Calculated properties

crystal, space group, theory, average volume per atom [Å³/atom]
monoclinic lithium tetrahydridogallate, "Cc, No. 9", r²SCAN, 14.3